cubic diamond (carbon), Si-Be pair (SiC–BeC), in its lowest form at each charge by r²SCAN → lowest principal value of the force dipole tensor at defect charge q = -1, Fermi level at the top of the valence band (positive when it dilates the crystal) 19.1 eV, intermediate principal value of the elastic dipole tensor (positive = expansive) for charge state -1, Fermi level at the VBM 39.2 eV, largest eigenvalue of the defect force-dipole tensor at charge -1, with the Fermi level at the valence band edge (positive when the defect expands the lattice) 39.2 eV
4H-silicon carbide, complex formed by a C vacancy and a vanadium atom occupying a Si lattice site, in its lowest form at each charge by r²SCAN (remark: the spin is unsure; not checked against measurements) → minimum principal component of the elastic dipole tensor for q = 0 (positive = expansive) -10.7 eV, intermediate eigenvalue of the elastic dipole tensor in charge state 0 (positive for lattice expansion) -1.4 eV, elastic dipole tensor, max. principal value (q = 0, > 0 for expansion) 8.1 eV
diamond-cubic germanium, S-C pair (SGe–CGe), in its lowest form at each charge by HSE → lowest principal value of the force dipole tensor at defect charge q = +1, Fermi level at the top of the valence band (positive when it dilates the crystal) -14.0 eV, intermediate principal value of the elastic dipole tensor (positive = expansive) for charge state +1, Fermi level at the VBM -14.0 eV, largest eigenvalue of the defect force-dipole tensor at charge +1, with the Fermi level at the valence band edge (positive when the defect expands the lattice) 4.9 eV
cubic indium phosphide (F-43m, cubic), Pd atom occupying an In lattice site (PdIn), in its lowest form at each charge by HSE (remark: the spin is unsure) → lowest principal value of the force dipole tensor at defect charge q = -1, Fermi level at the top of the valence band (positive when it dilates the crystal) -7.9 eV, intermediate principal value of the elastic dipole tensor (positive = expansive) for charge state -1, Fermi level at the VBM -7.2 eV, largest eigenvalue of the defect force-dipole tensor at charge -1, with the Fermi level at the valence band edge (positive when the defect expands the lattice) -1.1 eV
beta-gallium oxide, H-Ca pair ($\mathrm{H_{i}}$–$\mathrm{Ca_{Ga}}$), in its lowest form at each charge by DD-r²SCAN (remark: the supercell may bias an open shell's anisotropy; not checked against measurements) → lowest principal value of the force dipole tensor at defect charge q = +1, Fermi level at the top of the valence band (positive when it dilates the crystal) 11.6 eV, intermediate principal value of the elastic dipole tensor (positive = expansive) for charge state +1, Fermi level at the VBM 19.0 eV, largest eigenvalue of the defect force-dipole tensor at charge +1, with the Fermi level at the valence band edge (positive when the defect expands the lattice) 20.9 eV
alpha-quartz silica, Mg-As pair (MgSi–AsSi), in its lowest form at each charge by HSE (remark: the supercell may bias an open shell's anisotropy; not checked against measurements) → minimum principal component of the elastic dipole tensor for q = 0 (positive = expansive) -3.1 eV, intermediate eigenvalue of the elastic dipole tensor in charge state 0 (positive for lattice expansion) 2.8 eV, elastic dipole tensor, max. principal value (q = 0, > 0 for expansion) 12.6 eV
monoclinic HfO2 (P21/c), Ca on Hf's site next to a vacancy of O, in its lowest form at each charge by HSE (remark: not checked against measurements) → lowest principal value of the force dipole tensor at defect charge q = -2, Fermi level at the top of the valence band (positive when it dilates the crystal) 2.5 eV, intermediate principal value of the elastic dipole tensor (positive = expansive) for charge state -2, Fermi level at the VBM 6.4 eV, largest eigenvalue of the defect force-dipole tensor at charge -2, with the Fermi level at the valence band edge (positive when the defect expands the lattice) 15.6 eV
rutile germanium dioxide, Sb-Ga pair (SbGe–GaGe), in its lowest form at each charge by HSE (remark: not checked against measurements) → minimum principal component of the elastic dipole tensor for q = 0 (positive = expansive) 11.1 eV, intermediate eigenvalue of the elastic dipole tensor in charge state 0 (positive for lattice expansion) 14.5 eV, elastic dipole tensor, max. principal value (q = 0, > 0 for expansion) 18.6 eV
B1 magnesium oxide, vacancy-Al pair (VMg–AlMg), in its lowest form at each charge by DD-r²SCAN (remark: the supercell may bias an open shell's anisotropy; not checked against measurements) → lowest principal value of the force dipole tensor at defect charge q = +1, Fermi level at the top of the valence band (positive when it dilates the crystal) -3.8 eV, intermediate principal value of the elastic dipole tensor (positive = expansive) for charge state +1, Fermi level at the VBM -2.0 eV, largest eigenvalue of the defect force-dipole tensor at charge +1, with the Fermi level at the valence band edge (positive when the defect expands the lattice) 0.4 eV
sinoite (disilicon dinitride oxide), Cr interstitial ($\mathrm{Cr_{i}}$), in the lowest form on its migration path by HSE (remark: the supercell may bias an open shell's anisotropy; not checked against measurements) → lowest principal value of the force dipole tensor at defect charge q = +1, Fermi level at the top of the valence band (positive when it dilates the crystal) -2.5 eV, intermediate principal value of the elastic dipole tensor (positive = expansive) for charge state +1, Fermi level at the VBM -2.0 eV, largest eigenvalue of the defect force-dipole tensor at charge +1, with the Fermi level at the valence band edge (positive when the defect expands the lattice) -0.8 eV
zircon-type ZrSiO$_{4}$, Ni interstitial ($\mathrm{Ni_{i}}$), in the lowest form on its migration path by HSE (remark: the supercell may bias an open shell's anisotropy; not checked against measurements) → lowest principal value of the force dipole tensor at defect charge q = +2, Fermi level at the top of the valence band (positive when it dilates the crystal) 6.6 eV, intermediate principal value of the elastic dipole tensor (positive = expansive) for charge state +2, Fermi level at the VBM 7.5 eV, largest eigenvalue of the defect force-dipole tensor at charge +2, with the Fermi level at the valence band edge (positive when the defect expands the lattice) 16.1 eV
cubic boron arsenide, C interstitial ($\mathrm{C_{i}}$), in the lowest form on its migration path by HSE (remark: not checked against measurements) → lowest principal value of the force dipole tensor at defect charge q = -2, Fermi level at the top of the valence band (positive when it dilates the crystal) -2.9 eV, intermediate principal value of the elastic dipole tensor (positive = expansive) for charge state -2, Fermi level at the VBM 5.0 eV, largest eigenvalue of the defect force-dipole tensor at charge -2, with the Fermi level at the valence band edge (positive when the defect expands the lattice) 28.2 eV